DFT results

r²SCAN with HSE06 band edges gives W on Sb's site in Ba2BiSbO6 [C2/m] (in the growth that favours it most) (remark: further charges may be stable) a defect formation energy ΔH_D,q (q = +1, E_F = E_V) of -1.02 eV, a defect formation energy ΔH_D,q (q = 0, E_F = E_V) of 1.20 eV, a defect formation energy ΔH_D,q (q = -1, E_F = E_V) of 4.34 eV, a defect formation energy ΔH_D,q (q = -2, E_F = E_V) of 7.49 eV and a defect formation energy ΔH_D,q (q = -3, E_F = E_V) of 10.22 eV.

r²SCAN + SOC gives MnIn4SnS8 [R3m] a μ_orb of Mn (spins ∥ c) of 0.005 Bohr magnetons, a μ_orb of Sn (spins ∥ c) of -0.004 Bohr magnetons and an orbital magnetic moment of manganese with spins along the a axis of 0.005 Bohr magnetons.

r²SCAN+rVV10 predicts that NiBi3 [Pnma] has an elastic tensor component C11 of 58.5 GPa and an elastic tensor component C13 of 28.7 GPa.

r²SCAN gives CuAuSn6 [C2/m] an absolute value of the nuclear quadrupole coupling constant of gold of 108 MHz and a highest ν_NQR(Au) of 54.9 MHz.

r²SCAN+rVV10 predicts that Au-197 Moessbauer spectrometry of Pd3AuBi6Sb2 [R-3] has an electric quadrupole splitting at the gold nucleus of -0.13 mm/s.

r²SCAN + SOC gives YIrGe2 [Immm] (remark: The undoped crystal's own electrons and holes change the coefficient by 10 μV/K or more up to 10²¹ per cm³ at 300 K, up to 10²¹ at 600 K and up to 10²¹ at 900 K, and the second set's often at heavier doping and lower temperature too. Those values, of which some even have their sign reversed, hang on the overlap, and on giving electrons and holes the same relaxation time. HSE06 gives these bands no gap) an intrinsic Seebeck coefficient at 300 K with DOS scattering of -9 μV K⁻¹.

r²SCAN + SOC gives VFeCoRu [Pmmm] an orbital moment μ_L of Fe for b-axis magnetisation of 0.065 Bohr magnetons, an orbital moment μ_L of Ru for b-axis magnetisation of 0.005 Bohr magnetons, an orbital magnetic moment of iron with spins along the a axis of 0.060 Bohr magnetons and an orbital magnetic moment of ruthenium with spins along the a axis of 0.004 Bohr magnetons.

r²SCAN + SOC gives n-type conduction in Ba3Ca2Si2N6 [C2/c] a thermoelectric power at 300 K and a carrier density of 1e+21 cm⁻³ of -24 μV K⁻¹.

r²SCAN with HSE06 band edges predicts that Si substituting for vanadium in AlVO4 [P-1] (2i site at (0.2, 0.1, 0.84), under the growth conditions most favorable for the defect) (remark: further charges may be stable) has a defect formation energy ΔH_D,q (q = 0, E_F = E_V) of 1.61 eV and a defect formation energy ΔH_D,q (q = -1, E_F = E_V) of 3.50 eV.

r²SCAN + SOC gives Co3PdGa4 [Pmmm] a magneto-crystalline anisotropy energy density K_MCA of 0.032 MJ/m³ and a magnetocrystalline anisotropy energy of 0.0067 meV per magnetic atom.

r²SCAN + SOC predicts that LaCo5P3 [Cmcm] has a magneto-crystalline anisotropy energy density K_MCA of 0.016 MJ/m³, a magnetocrystalline anisotropy energy of 0.0023 meV per magnetic atom, an anisotropy field B_a of 0.12 T, a κ (magnetic hardness) of 0.43 and an upper limit of the energy product of 20 kJ/m³.

r²SCAN predicts that Au-197 Moessbauer spectrometry of Sr8Ag2Au [C2/m] has an electric quadrupole splitting at the gold nucleus of 0.64 mm/s, an EFG V_zz (Au) of 5.71 ×10²¹ V/m² and an EFG asymmetry parameter η at the Au site of 0.61.

r²SCAN+rVV10 predicts that Al(111) on LaOCl(001) (matlockite structure) has a metal–substrate distance of 3.29 angstrom.

r²SCAN predicts that Ir-193 Moessbauer spectrometry of SrIrGe2 [Cmcm] has an electric quadrupole splitting at the iridium nucleus of 2.28 mm/s, an EFG V_zz (Ir) of 13.6 ×10²¹ V/m² and an EFG asymmetry parameter η at the Ir site of 0.72.

r²SCAN with HSE06 band edges gives W substituting for Ta in Sr2ScTaO6 [P21/c] (growth conditions giving the lowest defect formation energy) (remark: further charges may be stable) a defect formation energy ΔH_D,q (q = +1, E_F = E_V) of -3.95 eV, a defect formation energy ΔH_D,q (q = 0, E_F = E_V) of 0.10 eV, a defect formation energy ΔH_D,q (q = -1, E_F = E_V) of 4.52 eV, a defect formation energy ΔH_D,q (q = -2, E_F = E_V) of 9.31 eV and a defect formation energy ΔH_D,q (q = -3, E_F = E_V) of 15.25 eV.

r²SCAN + SOC gives Ni9CuSb2 [P4/mmm] a magneto-crystalline anisotropy energy density K_MCA of -0.30 MJ/m³ and a magnetocrystalline anisotropy energy of -0.27 meV per magnetic atom.

r²SCAN predicts that Ba8Pd2PtAu [P2/m] has an EFG V_zz (Pt) of 3.75 ×10²¹ V/m² and an EFG asymmetry parameter η at the Pt site of 0.43.

r²SCAN with HSE06 band edges predicts that Cl substituting for O in InGaO3 II (4f (1/3, 2/3, z) with z = 0.09, growth limit where the defect's ΔH_f is lowest) (remark: further charges may be stable) has a defect formation energy ΔH_D,q (q = +1, E_F = E_V) of -0.97 eV.

HSE06 + SOC predicts that RbSb2Se4 [P-1] has a S (undoped, 900 K) of -111 μV K⁻¹.

r²SCAN predicts that MnSi on ZnO(000-1) has an interfacial energy γ of 0.30 J m⁻².

r²SCAN predicts that LaNiAu2 [Cmcm] has an EFG asymmetry parameter η at the La site of 0.29.

r²SCAN gives Au-197 Moessbauer spectrometry of Y4Ru3Au [P4/mmm] an electric quadrupole splitting at the gold nucleus of 0.37 mm/s, an EFG V_zz (Au) of 3.51 ×10²¹ V/m² and an EFG asymmetry parameter η at the Au site of 0.00.

r²SCAN+rVV10 predicts that Au-197 Moessbauer spectrometry of Pd2AuTe4 [C2/m] has an electric quadrupole splitting at the gold nucleus of 0.70 mm/s, an EFG V_zz (Au) of 6.10 ×10²¹ V/m² and an EFG asymmetry parameter η at the Au site of 0.75.

r²SCAN + SOC predicts that Ba2GdTaO6 [C2/m] has a magneto-crystalline anisotropy energy density K_MCA of 0.0070 MJ/m³ and a magnetocrystalline anisotropy energy of 0.0067 meV per magnetic atom.

r²SCAN predicts that Sc4NiIr2 [R-3m] has an EFG V_zz (Ir) of -1.20 ×10²¹ V/m² and an EFG asymmetry parameter η at the Ir site of 0.00.

r²SCAN+U gives a substitutionally disordered alloy of Zn0.25Co0.75TiO3 [R-3] a mixing energy of 0.6 meV atom⁻¹, an interaction parameter Ω of 0.016 eV per shared site and a total spin moment per atom of 0.00 μ_B/atom.

HSE gives the complex formed by La substituting for Zr and La substituting for Zr in ZrSiO4 [I41/amd] (remark: the host may rearrange around La_Zr–La_Zr(+1)) an E(1+/0) - E_VBM of 0.42 eV and an E_CBM - E(1+/0) of 6.05 eV.

r²SCAN gives Ba8Ir2Au [C2/m] an EFG V_zz (Ir) of -11.3 ×10²¹ V/m², an EFG asymmetry parameter η at the Ir site of 0.33, an absolute value of the nuclear quadrupole coupling constant of iridium of 222 MHz, a highest ν_NQR(Ir) of 113 MHz, an EFG V_zz (Au) of 7.85 ×10²¹ V/m² and an EFG asymmetry parameter η at the Au site of 0.30.

r²SCAN gives ZrV2Ga4 [I4/mmm] (remark: The state that began with all its spins parallel has lost its moments, and lies 106 meV per spin above this order in r2SCAN, which is far less than parallel spins do in the model. So its spins don't follow the model, and none of these values can be relied on) a maximum magnon velocity of 290 km s⁻¹.

r²SCAN + SOC predicts that TiCoZn [P4mm] has a magneto-crystalline anisotropy energy density K_MCA of -0.19 MJ/m³ and a magnetocrystalline anisotropy energy of -0.048 meV per magnetic atom.

r²SCAN + SOC predicts that Ni2PdPt3 [P4/mmm] has a μ_orb of Ni (spins ∥ c) of 0.036 Bohr magnetons, a μ_orb of Pd (spins ∥ c) of 0.028 Bohr magnetons, a μ_orb of Ni (spins ∥ [110]) of 0.006 Bohr magnetons and a μ_orb of Pd (spins ∥ [110]) of -0.009 Bohr magnetons.

r²SCAN + SOC predicts that GdO(NO3) [Aem2] has a magneto-crystalline anisotropy energy density K_MCA of 0.0076 MJ/m³ and a magnetocrystalline anisotropy energy of 0.0035 meV per magnetic atom.